Simulation summary

We ran r2SCAN meta-GGA on andalusite-type Al2GeO5(121) surface (outermost layer Al (out of AlO), subsurface 2 O (out of Al2Ge2O7), Al, O, Al2Ge2O5 (out of Al2Ge2O7), O (out of AlO) and O) and found that its outward relaxation of surface Al atoms relative to the slab center is -0.43 Å.

We ran r2SCAN meta-GGA on the (010) surface of CaNiSi2 in Cmcm (ending in Ni over 2 Si and, on the other side, ending in Ca over Si) and found that its mean surface energy γ is 1.54 J/m² and its mean tensile surface stress τ (in-plane average) is 0.9 N/m.

We ran r²SCAN+rVV10 with HSE06 band edges on a Se-on-Cd antisite defect in ordered Cd0.75Zn0.25Se in P-43m, No. 215 (growth conditions most conducive to defect formation) (remark: further charges may be stable) and found that its formation energy at the VBM for charge state +2 is 0.84 eV, its formation energy at the VBM for charge state +1 is 0.99 eV, its formation energy at the VBM for charge state 0 is 1.50 eV, its formation energy at the VBM for charge state -1 is 3.14 eV and its formation energy at the VBM for charge state -2 is 4.61 eV.

We ran r²SCAN with HSE06 band edges on Sc vacancy in CaSc2TiO6 in R3 (site 3a at 0 0 0.72) (remark: further charges may be stable) and found that its emission linewidth at 300 K for electron capture by the 0 charge state is 0.83 eV.

When GaBr2(100) surface in Pnna, No. 52 (outermost layer Ga, subsurface a half-occupied layer of Br and 2 Br, from the bulk band edges) is calculated with HSE06 hybrid DFT, the ionization potential (IP) is 6.52 eV.

We ran HSE06 hybrid DFT on a substitutional F impurity at the O site adjacent to a substitutional P impurity at the Si site in zircon-type ZrSiO4 and found that its total magnetic moment in charge state +2 is 0 μ_B and its total magnetic moment in charge state 0 is 0 μ_B.

When a missing W atom in tetragonal WSrO4 is calculated with r²SCAN with HSE06 band edges, the unpaired electron number in the q = -6 state is 0.00.

When a substitutional Cl impurity at the O site in Bi2BaO6 in P-31m, No. 162 (chemical potentials set by the host's decomposition products) is calculated with r²SCAN with HSE06 band edges, the formation energy with the Fermi level at midgap is 1.01 eV.

We ran r²SCAN with HSE06 band edges on interstitial P in Ca3Ga2P4 in C2/c (remark: further charges may be stable) and found that its ZPL of the conduction-band-to-defect transition (initial charge state +1) is 1.21 eV, its Franck-Condon shift dFC for capture of an electron by a center of charge +1 is 0.72 eV, its emission peak energy for radiative electron capture in charge state +1 is 0.49 eV and its emission linewidth at 300 K for electron capture by the +1 charge state is 0.47 eV.

We ran r²SCAN with HSE06 band edges on interstitial Ge in Al4GeO8 in C2/m, No. 12 (remark: further charges may be stable) and found that its FWHM at 300 K of the luminescence from hole capture by a centre of charge 0 is 0.77 eV.

When N on O's site in C16H6O8Pb2 in C2/m (site 8j at 0.2 0.19 0.79) is calculated with r²SCAN+rVV10 with HSE06 band edges, the ZPL of the conduction-band-to-defect transition (initial charge state 0) is 1.81 eV, the Franck-Condon shift dFC for capture of an electron by a center of charge 0 is 1.09 eV, the average phonon energy for electron capture in charge state 0 is 58 meV, the classical energy barrier to non-radiative electron capture by the defect in charge state 0 is 0.12 eV, the emission peak energy for radiative electron capture in charge state 0 is 0.72 eV and the emission linewidth at 300 K for electron capture by the 0 charge state is 0.66 eV.

When a substitutional Si impurity at the Hf site adjacent to interstitial O in ordered Hf0.5Zr0.5O2 in Pc, No. 7 (alloy in an ordered configuration) is calculated with r2SCAN meta-GGA, the metastable charge-state transition level (1+/2+) referenced to the VBM is 0.33 eV, the metastable charge-state transition level (0/1+) referenced to the VBM is 0.51 eV, the metastable charge-state transition level (1-/0) referenced to the VBM is 1.84 eV and the metastable charge-state transition level (2-/1-) referenced to the VBM is 0.98 eV.

We ran r2SCAN meta-GGA on rhombohedral BiAgSe2(10-14) surface in R-3m, No. 166 (outermost layer BiAgSe2, subsurface BiAgSe2, from the bulk band edges) and found that its electron affinity is 4.03 eV.

We ran HSE06 hybrid DFT on a substitutional Ga impurity at the Si site adjacent to a missing Si atom in 4H-SiC (remark: Ga_Si–v_Si(-4) may not be converged; Ga_Si–v_Si can rearrange into a lower defect; v_Si can rearrange into a lower defect) and found that its pairing energy (isolated defects minus complex) for (Ga_Si-v_Si) (q = -4) from Ga_Si (q = -1) + v_Si (q = -3) is -1.15 eV.

When BaCoSe2O6(101) surface in Pnma, No. 62 (outermost layer Ba, subsurface 2 O) is calculated with r²SCAN+U, the magnetization integrated within the sphere around each topmost Co atom is 2.58 μ_B.

We ran HSE06 hybrid DFT on double perovskite TmSr2SbO6(001) surface (outermost layer 2 O, subsurface TmSb, from the bulk band edges) (remark: 4f levels left out) and found that its electron affinity is 0.93 eV.

When a substitutional N impurity at the O site in Li2HPO3·H2O in P2_1/c, No. 14 (position 4e, fractional coordinates 0.26, 0.14, 0.25, with the crystal's decomposition phases as atomic reservoirs) is calculated with r²SCAN+rVV10 with HSE06 band edges, the formation energy with the Fermi level at midgap is 1.52 eV.

When a Se-on-Ge antisite defect in K4GeSe4 in P-43n, No. 218 (2a site at (0, 0, 0)) is calculated with HSE06 hybrid DFT, the charge-state transition level (0/1+) referenced to the VBM is 0.89 eV, the charge-state transition level (0/1+) under the CBM is 2.34 eV, the charge-state transition level (1-/0) referenced to the VBM is 2.40 eV, the charge-state transition level (1-/0) under the CBM is 0.83 eV, the charge-state transition level (2-/1-) referenced to the VBM is 2.63 eV and the charge-state transition level (2-/1-) under the CBM is 0.61 eV.

When Al on Ge's site in Ba2GeO4 in P21/c is calculated with r²SCAN with HSE06 band edges (remark: further charges may be stable), the unpaired electron number in the q = 0 state is 1 and the unpaired electron number in the q = -1 state is 0.00.

When the (100) surface of PbZr3O7 in P21/m (ending in O over ZrO, from the bulk band edges) is calculated with HSE06 hybrid DFT, the ionization potential (IP) is 6.39 eV.

We ran HSE06 hybrid DFT on α-cristobalite GeO2(001) surface (outermost layer O, subsurface Ge, from the bulk band edges) and found that its electron affinity is 5.65 eV.

We ran r²SCAN+rVV10 on the (110) surface of CeSb2 in Cmce (ending in CeSb2 over CeSb2) and found that its E_vac − EF is 3.74 eV.

We ran HSE06 hybrid DFT on a substitutional Cr impurity at the Ga site in β-Ga2O3 (Wyckoff position 4i (0.34, 0, 0.19)) and found that its charge-state transition level (0/1+) referenced to the VBM is 1.22 eV and its charge-state transition level (0/1+) under the CBM is 2.99 eV.

We ran HSE06 hybrid DFT on the (10-11) surface of Li2B10H10 in P6422 (ending in H (out of BH4) over half a plane of H, B, LiH, BH3 (out of BH4) and B, from the bulk band edges) and found that its ionization potential (IP) is 7.32 eV.

We ran r²SCAN with HSE06 band edges on Li on Mg's site in Mg2TaN3 in C2/m (site 2d at 0 0.5 0.5, in the growth that favours it most) and found that its formation energy at the VBM for charge state 0 is 1.84 eV and its formation energy at the VBM for charge state -1 is 1.85 eV.

We ran HSE06 hybrid DFT on Mg on Ga's site next to a vacancy of P in zinc-blende GaP in F-43m (remark: v_P can rearrange into a lower defect) and found that its pairing energy (isolated defects minus complex) for Fermi energy at the valence band edge is 1.31 eV, its pairing energy (isolated defects minus complex) for Fermi energy at mid-gap is 1.05 eV and its pairing energy (isolated defects minus complex) for neutral pair from neutral constituents is 2.35 eV.

We ran r2SCAN meta-GGA on Al10MgO16 in R3m, No. 160 and found that its formation energy from the elements is -3.27 eV per atom.

When MnB in Cmcm is calculated with r2SCAN meta-GGA, the m(Mn) is 2.16 μ_B and the m(B) is -0.11 μ_B.

We ran r²SCAN+rVV10 on ordered Mg0.5Zn0.5Se(102) surface in I-42d, No. 122 (outermost layer MgZnSe2, subsurface MgZnSe2) and found that its outward relaxation of surface Se atoms relative to the slab center is 0.15 Å, its outward relaxation of surface Mg atoms relative to the slab center is -0.39 Å and its outward relaxation of surface Zn atoms relative to the slab center is -0.50 Å.

We ran r2SCAN meta-GGA on Ta4MnS8(0001) surface in P6_3/mmc, No. 194 (outermost layer a half-occupied layer of Mn, subsurface 4 S) and found that its surface energy per unit area is 0.48 J/m².

We ran r²SCAN+rVV10 on the (010) surface of Sn5TeSe4 in C2/m (ending in Sn5TeSe4 over Sn5TeSe4) and found that its tensile surface stress τ averaged over in-plane directions is 0.5 N/m.

When double perovskite Sc2MnNiO6 is calculated with r²SCAN+U, the distance to the convex hull is 22 meV atom⁻¹ and the density ρ is 5.05 g/cm³.